According to HSE06, Al on Si's site next to interstitial Co in diamond cubic Si [Fd-3m] (charge 0, spin 1, about C3v symmetry, nucleus: Si with 3 Si at 2.35 Å, 1 Al at 2.47 Å and 1 Co at 2.70 Å, 2.7 Å from the atom with the most spin, mean of 3 alike) (remark: the isotropic part lacks core polarization) has a ²⁹Si A-tensor principal component of least magnitude of -14.3 MHz, a ²⁹Si A-tensor principal component of second-largest magnitude of -14.5 MHz and a ²⁹Si HF tensor principal value A_ii (largest in magnitude) of -16.5 MHz.